{"compound": "dissociation of adsorbed Si2H6 into adsorbed SiH3SiH2 and H on O-precovered Ru(10-15) (8.9 O atoms per nm²)", "system": "slab cell with a surface area of 1.35 nm²", "method": "r2SCAN+rVV10//rev-vdW-DF2", "remark": "the same calculation in rev-vdW-DF2 missed its lab check on clean surfaces' barriers; it may split as it lands; the search may have missed a lower arrangement of the layer; the barrier may be too low, as DFT didn't follow the whole path", "activation barrier from the adsorbed reactant [eV]": 0.11}
{"compound": "near-interface V_Si for SiO2 on polar-face 4H-SiC (model 3)", "system": "in 4H-SiC at 0.6 Å from interface 1, the Si-face (0001) side contacting SiO2, (3C, 1O)-coordinated site", "method": "HSE06", "remark": "one site in one model; the defect moves or rebonds away from this site; includes a wider rearrangement of the stack; its rebonding leaves an atom further out short of a bond; a broken-symmetry spin state; this method missed its lab check", "transition level above valence band of amorphous SiO2 (+1/0) [eV]": 4.37, "transition level below conduction band of amorphous SiO2 (+1/0) [eV]": 3.10}
{"compound": "initially bare GaN(10-10), after adsorbing 18.3 H per nm²", "system": "reaction H(g) → H(surface), 0.99 nm² cell", "method": "rev-vdW-DF2//r2SCAN+rVV10", "remark": "not checked against measurements; a rebuilt layer, which a real surface needn't reach", "mean reaction energy (from zero up to this coverage) [eV]": -2.94}
{"compound": "AlN", "system": "defect pair of substitutional Ga on the Al site and substitutional Zn on the Al site, charge +1, spin 1, about Cs symmetry, nucleus: N with 3 Al at 1.87 to 1.91 Å and 1 Zn at 1.93 Å, 3.27 Å from the atom with the most spin, mean of 2 alike", "method": "HSE06", "isotropic ¹⁴N hyperfine coupling a [MHz]": 2.22, "axial ¹⁴N hyperfine coupling b (A∥ = a + 2b) [MHz]": 3.76, "quadrupole coupling eQVzz/h of ¹⁴N [MHz]": 1.77, "field-gradient asymmetry η": 0.19, "net spin on the atom (in its Voronoi cell) [electrons]": 0.174, "net s spin on the atom (in its PAW sphere) [electrons]": 0.004}
{"compound": "amorphous In-Zn-O with In:Zn = 1:2", "system": "In atom (with a share of the trapped electrons; neighbours O at 2.15, 2.16, 2.21, 2.34 and 2.35 Å; nearest metal In at 2.86 Å; 2.86 Å from the defect) at interstitial H (charge -1; as a hydroxyl; nearest metals Zn at 2.2 Å, Zn at 2.2 Å, Zn at 2.6 Å, In at 2.7 Å and In at 2.9 Å)", "method": "LAK ΔSCF on r2SCAN geometries", "remark": "not checked against measurements; a learned potential made the glass; it may ionize in a larger cell; metals trap two of the electrons, and in HSE06 such forms are almost never as stable as charge +1; without the cell's charged background, about 0.2 eV higher per unit of positive charge", "core-level In 3d binding-energy shift (relative to its element's mean in the defect-free film) [eV]": -0.46}
{"compound": "In-Ga-Zn oxide (amorphous, 3:2:1 metal atomic ratio)", "system": "O atom (bonded to 3 In and 1 Zn; 3.07 Å from the defect) at an O vacancy (charge 0; the missing O was bonded to 2 In and 1 Ga; nearest metals In at 1.5 Å, In at 1.8 Å, Ga at 2.2 Å, In at 3.6 Å and Ga at 3.7 Å)", "method": "r²SCAN", "remark": "such values missed their lab check; a learned potential made the glass; the structure isn't a minimum in HSE06", "quadrupole coupling C_Q of ¹⁷O [MHz]": -3.22, "field-gradient asymmetry η": 0.51}
{"compound": "amorphous Si3N4 with 4.3 NH2 and 4.3 NH per nm²", "system": "etch step (*N)3Si(NH2) + HCl(g) → (*N)2SiCl(NH2) + *NH (HCl breaking the Si-N back bond), site with one Si atom initially bonded to four N atoms (1.73, 1.73, 1.79, 1.79 Å), 1.16 nm² surface cell", "method": "r2SCAN+rVV10", "remark": "a proton is already shared or passed in the adsorbed state; one patch of a glass that a learned potential made; one site of one small amorphous model; the surface is metastable, as it has a lower form", "zero-point correction to the adsorption energy before reaction [eV]": 0.15}
{"compound": "the reaction SiBrI2* → SiBrI* + I* on Si-terminated HfSi(210) (axes b < c < a)", "method": "rev-vdW-DF2", "Si-I distance in the transition state (breaking bond) [Å]": 3.25, "magnitude of the transition state's imaginary frequency (rigid slab) [cm-1]": 61, "net Bader charge on the adsorbate in the transition state [e]": -0.83, "zero-point correction to the forward barrier [eV]": -0.01}
{"compound": "gas-phase dissociation SiMe3(tBu) → SiMe3 + tBu", "method": "CCSD(T)//ωB97X-D3(BJ)", "remark": "not checked against measurements", "bond dissociation energy at 0 K [eV]": 3.60}
{"compound": "N-doped 4H-SiC (P6₃mc, 0.781% of Si sites substituted, 3.8×10²⁰ cm⁻³)", "system": "periodically repeated neutral dopants, k site coordinated by 4 C, r2SCAN lattice constants of the pristine host, site symmetry m, no SOC", "method": "LAK on r2SCAN geometries", "remark": "not checked against measurements; another form is close in energy, and other methods may prefer it", "shift on doping of the lowest level into which the conduction band edge splits (majority spin) [eV]": -0.066, "spectral weight of the lowest level into which the conduction band edge splits (majority spin) [%]": 25, "shift on doping of the second-lowest level into which the conduction band edge splits (majority spin) [eV]": 0.018, "spectral weight of the second-lowest level into which the conduction band edge splits (majority spin) [%]": 65}
{"compound": "cubic RuSi", "space_group": "Pm-3m", "system": "Ir solute, chemical-potential range limited by precipitation of the pure elements or by vacancies forming spontaneously, without other compounds as competing phases", "method": "r²SCAN", "remark": "not checked against measurements", "equilibrium activation energy of diffusion as an interstitial, from its most stable site (Ru-rich) [eV]": 8.79, "equilibrium activation energy of diffusion as an interstitial, from its most stable site (Si-rich) [eV]": 9.05}
{"compound": "cubic Al2Au", "space_group": "Fm-3m", "system": "Cu diffusion via vacancies, substitutional on the Al site, paired with V_Al", "method": "PBEsol on r2SCAN geometries", "remark": "the same calculation in r2SCAN missed its lab check; an upper bound", "activation energy of diffusion at a fixed vacancy concentration [eV]": 0.91}
{"compound": "adsorbate-free GaP(110)", "system": "neutral Cd atom on Ga's site, in-plane supercell area 1.25 nm²", "method": "r2SCAN+rVV10", "remark": "this method missed its lab check", "segregation energy from the sixth atomic layer to the top atomic layer (negative if favourable) [eV]": -0.59, "segregation energy from the sixth atomic layer to the second atomic layer (negative if favourable) [eV]": -0.26, "segregation energy from the sixth atomic layer to the third atomic layer (negative if favourable) [eV]": -0.11, "segregation energy from the sixth atomic layer to the fourth atomic layer (negative if favourable) [eV]": -0.02}
{"compound": "antiferrodistortive TiSrO3", "system": "substitutional Os on the Ti site, spin magnetic moments of 3 and 2 μB in charge states +1 and 0, respectively", "method": "DD-r2SCAN", "remark": "depends on the cell's size; may include a distortion of the host itself; such values missed their lab check", "emission width at 0 K (hole capture at charge 0) [eV]": 0.54}
{"compound": "the gas-phase abstraction Cu(dmap)2 + CH3 → Cu(CH3N(CH3)CH2C(CH3)O)(dmap) + CH4", "system": "dmap: 1-dimethylamino-2-propoxide", "method": "transition-state theory with Eckart tunneling on r2SCAN-D4//ωB97X-D3(BJ)", "remark": "not checked against measurements; spin-contaminated", "log10 of the rate constant in cm³ molecule⁻¹ s⁻¹ (100 °C, high-pressure limit)": -14.0, "log10 of the rate constant in cm³ molecule⁻¹ s⁻¹ (200 °C, high-pressure limit)": -13.9, "log10 of the rate constant in cm³ molecule⁻¹ s⁻¹ (300 °C, high-pressure limit)": -13.7, "log10 of the rate constant in cm³ molecule⁻¹ s⁻¹ (400 °C, high-pressure limit)": -13.6}
{"compound": "surface reaction MoF6(ads) + Al(ads) → MoF5(ads) + AlF(ads) on Mo(110) bearing 14.3 preadsorbed Al per nm²", "system": "slab cell with a surface area of 1.12 nm²", "method": "r2SCAN+rVV10//rev-vdW-DF2", "remark": "the same calculation in rev-vdW-DF2 missed its lab check on clean surfaces' barriers; an adsorbed state may be short-lived; the path may rise further; only an estimate, as no saddle converged", "activation barrier from the separately adsorbed reactants [eV]": 0.46}
{"compound": "cubic AlRh", "space_group": "Pm-3m", "system": "Ni randomly substituted for Rh, 6% of Rh sites, equivalent to 2.8 per 100 total lattice sites", "method": "r2SCAN on PBEsol geometries", "density of states at the Fermi level [states/(eV atom)]": 0.33}
{"compound": "SiO2(101) (α-cristobalite, 4.9 single silanols/nm²)", "system": "reaction O-H* + BCl3 + pyridine → O-BCl2* + pyridine·HCl (first ligand exchange), A_cell = 1.63 nm²", "method": "r2SCAN+rVV10", "remark": "the saddle covers only a later part of the step", "change in the cell's outward dipole (at the transition state, from the surface before the step) [e Å]": 0.30, "Hirshfeld charge of the reacting O atom (at the transition state) [e]": -0.27, "Hirshfeld charge of the reacting H atom (at the transition state) [e]": 0.10, "Hirshfeld charge of the reacting B atom (at the transition state) [e]": 0.19, "Hirshfeld charge of the reacting Cl atom (at the transition state) [e]": -0.19}
{"compound": "product complex of the gas-phase reaction Ti(N(CH3)2)4 + SiH3NHSiH3 → Ti(N(SiH3)2)(N(CH3)2)3 + HN(CH3)2", "system": "singlet; second reactant: a molecular model of an imide bridge; surface modeled: silicon nitride", "method": "ωB97X-D3(BJ)", "entropy at 298 K and 1 bar relative to the separated reactants [J/(mol K)]": -222.4, "total Hirshfeld charge on the first reactant's atoms [e]": 0.23}
{"compound": "A-type La2O3", "system": "substitutional C on the O site, M_tot = 1 μ_B at q = +3, M_tot = 2 μ_B at q = +2, metastable state at q = +2", "method": "HSE06", "remark": "one charge is never the lowest (negative U)", "mass-weighted displacement ΔQ between the charge states (+3/+2) [amu^½ Å]": 4.70, "largest displacement of an atom between the charge states (+3/+2) [Å]": 0.32}
{"compound": "Ge(100)-2×1 saturated with one SH and one H per dimer (SH groups aligned on one side of the row)", "system": "those unreacted Ge-H bonds that were held in place (4 per cell) around the step S-H* + Hf(NMe2)4 → S-Hf(NMe2)3* + HNMe2, 1.3 nm² per periodic cell", "method": "finite-field PBEsol", "remark": "not checked against measurements; the product may have lower forms; each bond is taken as a local mode", "summed infrared intensity of their stretches (after the step, field normal to the surface) [km/mol]": 29}
{"compound": "amorphous In-Zn-O with In:Zn = 1:3", "system": "Zn atom (bonded to 4 O; 3.29 Å from the defect) at an O vacancy holding one H (charge +1; as H on metal; the missing O was bonded to 1 In and 3 Zn; nearest metals Zn at 2.0 Å, Zn at 2.1 Å, In at 2.4 Å, Zn at 2.8 Å and Zn at 3.4 Å)", "method": "r²SCAN", "remark": "not checked against measurements; a learned potential made the glass; without the cell's charged background, about 0.2 eV higher per unit of positive charge; with the core hole its sign may differ", "initial-state Zn 1s binding-energy shift (relative to its element's mean in the defect-free film) [eV]": -0.04, "initial-state Zn 1s binding-energy shift (relative to the same atom without the defect) [eV]": 0.05}
{"compound": "*PtHF5 → *PtF5 + *H over Pt(111)", "method": "RPBE//rev-vdW-DF2", "remark": "the path may rise further; only an estimate, as no saddle converged; further bonds break past the saddle", "activation barrier from the adsorbed reactant [eV]": 1.28}
{"compound": "isolated Sb adatom on a 1T-SnS2 monolayer", "method": "rev-vdW-DF2", "remark": "the same calculation in r2SCAN+rVV10 missed its lab check on barriers", "hopping diffusion barrier in the easiest direction [eV]": 0.200}